Formula; Space group; Case; Method; Result
Hf3Ni2Si3; Cmcm; +1% biaxial strain in the (001) plane; optB88-vdW; D(E) averaged from about 0.4 eV below to about 0.4 eV above E_F 0.466 states/eV per atom
Ag3Sb; Pmmn; -; PBEsol; D(E) averaged from about 0.2 eV below to about 0.2 eV above E_F 0.227 states/eV per atom